First-principles data

an optimally tuned hybrid (PBE-based) run on Cs6GaBi3 (P21/m) finished: tuned short-range Hartree–Fock exchange fraction = 28.0 %, position variance ⟨r²⟩ − ⟨r⟩² of the tuning Wannier function = 5.46 Å²
an optimally tuned hybrid (PBE-based) run on CsInPo2 (I4/mcm, No. 140) finished: tuned short-range Hartree–Fock exchange fraction = 33.0 %, position variance ⟨r²⟩ − ⟨r⟩² of the tuning Wannier function = 3.72 Å²